compound	space group	system	method	remark	result
Y2Sc2Si2O9F	P1	two dopants in close proximity	revPBE	doubtful: it includes the strain energy of another functional's geometry	defect pairing energy (negative when pairing is favourable) -1.613 eV
Mg2SnGeO6	R3	neutral O vacancy (site 2 of 2), 40-atom supercell, referenced to the pure elements	r²SCAN	-	ΔEf 5.23 eV
PtPd2Bi3	R-3c	(11-20) surface, 11.2 Å film	GGA-PBEsol	-	average nearest-neighbor distance 2.782 angstrom; slab thickness between the outermost nuclei 9.614 angstrom; min. internuclear distance 2.767 angstrom
CoCu3(001)	Cmcm	d_slab = 3.5 Å	GGA-PBEsol	-	calculated electronic band gap 0.00 eV
thortveitite-type Cd2V2O7(110)	-	d_slab = 5.4 Å	GGA-PBEsol	-	electron affinity 4.76 eV
Cu2ZnZrS4	I-42m	-	GGA-PBEsol	-	cell volume per atom 19.4 Å³ per atom
PdNi5Al6(001)	C2/m	d_slab = 18.4 Å	LDA	-	density of electronic states g(E) within roughly 0.2 eV on either side of the Fermi level 0.441 states/eV per atom
AlGaO3	R3c	neutral Ga vacancy, simulation box of 40 atoms	GGA-PBE	-	average nearest-neighbor outward relaxation at the defect site 0.157 angstrom; largest displacement of a host atom 0.229 angstrom